Cl8Li6Zn in Fm-3m, neutral vacant Cl site (6-fold site), 30-atom cell, chemical potentials of the pure elements by SevenNet-0 (machine-learned potential) => energy of formation 2.54 eV
Hf2ZrTiN4 in Pmm2, neutral N vacancy (site 1 of 4), 32-atom cell, from the pure elements by PET-OMat-S (machine-learned potential) => energy of formation 3.62 eV